Calculated properties

[SevenNet-0 (machine-learned potential)] rhombohedral Pd2LaMg (R-3m, rhombohedral): K0 = 76 GPa